First-principles data

1. Sc2CoIr5B2 [P4/mbm]: r²SCAN bulk elastic modulus 249 GPa